DFT results

GeV16S24 (P-1, No. 2) was studied in r²SCAN, where its formation enthalpy equals -1.19 eV atom⁻¹.